First-principles data

- Ni2WMoTi4 (P4/mmm, tetragonal): r2SCAN formation energy -0.22 eV/atom